DFT results

When ZnIn₂SnN₄ (I4̄2m) is calculated with the study of doping limits (r2SCAN, against HSE06's band edges), the p-type Fermi-level pinning energy above the valence-band maximum is 1.36 eV and the n-type doping limit (E_CBM − E_F) is -1.16 eV.
When WSi₂P₄ (R3m) is calculated with the study of doping limits (r2SCAN+rVV10, against HSE06's band edges), the p-type Fermi-level pinning energy above the valence-band maximum is -0.60 eV and the n-type doping limit (E_CBM − E_F) is -0.85 eV.
When BaNiO₂ (Cmcm) is calculated with the study of doping limits (r2SCAN+rVV10, against HSE06's band edges), the p-type Fermi-level pinning energy above the valence-band maximum is -1.19 eV and the n-type doping limit (E_CBM − E_F) is 0.70 eV.
We ran the study of doping limits (r2SCAN, against HSE06's band edges) on In2TiO5 (Pnma) and found that its p-type Fermi-level pinning energy above the valence-band maximum is 1.66 eV and its n-type doping limit (E_CBM − E_F) is -0.68 eV.